Sn₃In₅Ni₄ (P4̄3m, No. 215) by hybrid DFT (HSE06) (remark: doubtful) → ΔH_mix relative to NiSn₂ (Fm3̄m) and NiIn₂ (Fm3̄m) -30.19 meV atom⁻¹